crystal; system; theory; remark; result
CH2C(CH)CH2* → CH2CCH* + CH2* on Al-terminated Ni2Al3(10-11); -; rev-vdW-DF2; this method missed its lab check; activation energy from the adsorbed reactant 1.67 eV
reaction Si3H8* → SiH3SiHSiH3* + H* on Si-terminated PtSi(011) (axes b < a < c) precovered with 6.3 Cl per nm²; cell cross-section 1.58 nm^2; RPBE//rev-vdW-DF2; "the surface itself rearranges; the reactant is unbound in this method, so this means little"; activation energy from the adsorbed reactant 1.76 eV
CH3* → CH2* + H* on η2-CuAl(001) (Al/Cu-terminated, axis convention b < c < a); -; r2SCAN+rVV10//rev-vdW-DF2; the same calculation in rev-vdW-DF2 missed its lab check; activation energy from the adsorbed reactant 1.89 eV
reaction CoCp2* → Co(cyclo[CCHCHCHCH])(Cp)* + H* on Co/Si-terminated CoSi(100) precovered with 5.1 CH3 per nm²; cell cross-section 1.56 nm^2; RPBE//rev-vdW-DF2; the reactant is unbound in this method, so this means little; activation energy from the adsorbed reactant 0.27 eV
Cl transfer from adsorbed Al(N(CH3)2)3Cl to the Al-terminated NiAl(100) surface to leave adsorbed Al(N(CH3)2)3; -; optB88-vdW//rev-vdW-DF2; "the same calculation in rev-vdW-DF2 missed its lab check; DFT didn't follow the whole path"; activation energy from the adsorbed reactant 0.56 eV
reaction Ru(CH2CHCHCH2)(PhEt)* → Ru(PhEt)* + CH2CHCHCH2* on Ru(0001) precovered with 10.1 H per nm²; 1.59 nm² cell, PhEt: ethylbenzene; rev-vdW-DF2; "this method missed its lab check on clean surfaces' barriers; an adsorbate's ring lies on the surface, and has nearly left its metal; the barrier may be far too high, as the path may not begin at the reactant's lowest pose; the search may have missed a lower arrangement of the layer; the saddle is mainly another motion than the bond's breaking"; activation energy from the adsorbed reactant 1.73 eV
loss of one H atom from adsorbed CHNH2 to the surface, forming CHNH* and H*, on Si-terminated Mo5Si3(110); -; r2SCAN+rVV10//rev-vdW-DF2; the same calculation in rev-vdW-DF2 missed its lab check; activation energy from the adsorbed reactant 1.40 eV
reaction IrF6* → IrF5* + F* on Si-terminated IrSi(011) (axes b < a < c) precovered with 7.6 Cl per nm²; cell cross-section 1.57 nm^2; optB88-vdW//rev-vdW-DF2; "the same calculation in rev-vdW-DF2 missed its lab check on clean surfaces' barriers; the barrier may be too high, as the path starts above the reactants' lowest state; the layer rearranges into a higher form than its reference, and a lower one may exist; the saddle is mainly another motion than the bond's breaking"; activation energy from the adsorbed reactant 0.30 eV
dissociation step *CH3OH → *CH3 + *OH on the (100) facet of HfN terminated by both Hf and N; -; optB88-vdW//rev-vdW-DF2; the same calculation in rev-vdW-DF2 missed its lab check; "activation energy from the adsorbed reactant 0.80 eV; transition-state energy relative to the gas-phase reactant -0.16 eV"
decomposition of surface-bound CHC(O)CO to surface-bound CHC(C)O and oxygen adatom on Ir(100); -; RPBE//rev-vdW-DF2; -; activation energy from the adsorbed reactant 0.92 eV
the reaction CoCp(CO)2* → Co(cyclo[CCHCHCHCH])(CO)2* + H* on Si-terminated CoSi2(111) precovered with 2.7 N(CH3)2 per nm²; 1.49 nm² cell; rev-vdW-DF2; this method missed its lab check on clean surfaces' barriers; "activation energy from the adsorbed reactant 1.21 eV; transition-state energy relative to the gas-phase reactant 0.00 eV; ΔΔE_TS (covered − clean, each vs. gas phase) 0.53 eV"
surface reaction cyclo[C(CH3)CH2CH2CH2CH]* -> cyclo[C(CH3)CH2CH2CHCH]* + H* on Si-terminated ZrSi2(021) (cell setting with c < a < b); -; RPBE//rev-vdW-DF2; the reactant is unbound in this method, so this means little; activation energy from the adsorbed reactant 1.11 eV
surface reaction CH3CCHC(CH3)O* → CH3CCHCCH3* + O* over θ-CuAl2(101) (Al/Cu termination); -; optB88-vdW//rev-vdW-DF2; "the same calculation in rev-vdW-DF2 missed its lab check; the surface itself rearranges"; activation energy from the adsorbed reactant 0.58 eV
loss of one H atom from adsorbed HCOOH to the Mo(321) surface, leaving COOH* and H*, at a N(CH3)2 precoverage of 3.6 per nm²; cell cross-section 1.11 nm^2; rev-vdW-DF2; this method missed its lab check on clean surfaces' barriers; "activation energy from the adsorbed reactant 0.18 eV; activation energy of the reverse reaction from the separately adsorbed products 1.02 eV; ΔΔE_TS (covered − clean, each vs. gas phase) 0.15 eV"
splitting of surface-bound SiH3N(CH3)2 into adsorbed SiH2N(CH3)2 and one hydrogen adatom on the silicon-terminated (110) face of Mo3Si precovered with 17.7 molybdenum atoms per square nanometer; cell cross-section 1.35 nm^2; RPBE//rev-vdW-DF2; "it may split as it lands; the saddle is mainly another motion than the bond's breaking"; activation energy from the adsorbed reactant 0.42 eV
the reaction AlH(CH3)2* → Al(CH3)2* + H* on Al-terminated Al3Ti(110) precovered with 3.6 CH3CH(CH3)O per nm²; 1.4 nm² cell; r2SCAN+rVV10//rev-vdW-DF2; "the same calculation in rev-vdW-DF2 missed its lab check on clean surfaces' barriers; the layer rearranges into a higher form than its reference, and a lower one may exist; an adsorbed state may be short-lived; the barrier may be too low, as DFT didn't follow the whole path"; "activation energy from the adsorbed reactant 0.70 eV; activation energy of the reverse reaction from the separately adsorbed products 1.63 eV"
reaction Zr(CH3)2(Cp)* → Zr(CH3)2* + (Cp)* on Al-terminated D023-ZrAl3(110); -; rev-vdW-DF2; "this method missed its lab check; a much lower path may exist; DFT didn't follow the whole path"; activation energy from the adsorbed reactant 1.98 eV
SiHBr(ads) → SiBr(ads) + H(ads) on tetragonal MoSi2(110) (Mo/Si termination); -; optB88-vdW//rev-vdW-DF2; "the same calculation in rev-vdW-DF2 missed its lab check; only an estimate, as no saddle converged"; activation energy from the adsorbed reactant 0.39 eV
the reaction OCHCHCO* → OCCHCO* + H* on Rh(100); -; r2SCAN+rVV10//rev-vdW-DF2; the same calculation in rev-vdW-DF2 missed its lab check; "activation energy from the adsorbed reactant 0.83 eV; transition-state energy relative to the gas-phase reactant -2.70 eV"
reaction Ti(N(CH3)2)2Cl2* → Ti(CH3NCH2)(N(CH3)2)Cl2* + H* on Si-terminated C54-TiSi2(111) precovered with 17.6 Ti per nm²; cell cross-section 1.36 nm^2; r2SCAN+rVV10//rev-vdW-DF2; "the same calculation in rev-vdW-DF2 missed its lab check on clean surfaces' barriers; the program warned about an electronic state; an adsorbed state may be short-lived; it may split as it lands"; activation energy from the adsorbed reactant 0.46 eV
reaction NiCp(NO)* → Ni(NO)* + (Cp)* on Ni-terminated δ-Ni2Si(100) (axes b < a < c) precovered with 13.4 Si per nm²; cell cross-section 1.05 nm^2; RPBE//rev-vdW-DF2; "an adsorbed state may be short-lived; the barrier may be too high, as the path starts above the reactants' lowest state; the surface itself rearranges; DFT didn't follow the whole path"; activation energy from the adsorbed reactant 1.31 eV
dissociation step *SiClOCH(CH3)2 → *CH3CH(CH3)O + *SiCl on the (0001) facet of Ti5Si3 terminated by both Si and Ti; -; rev-vdW-DF2; "this method missed its lab check; the program warned about an electronic state; the barrier may be too low, as DFT didn't follow the whole path"; activation energy from the adsorbed reactant 0.58 eV
the reaction Ni(CH2CHCH2)2* → Ni(CH2CHCH2)(CH2CHCH)* + H* on Si-terminated NiSi2(111) precovered with 7.8 H per nm²; 1.15 nm² cell; rev-vdW-DF2; "this method missed its lab check on clean surfaces' barriers; the layer rearranges into a higher form than its reference, and a lower one may exist; the barrier may be too high, as the path starts above the reactants' lowest state"; activation energy from the adsorbed reactant 1.74 eV